First-principles data

HSE12s run on CsAgC₂ (P4₂/mmc, #131) finished: theoretical smallest direct gap = 3.567 eV, median energy of the optical transitions = 8.223 eV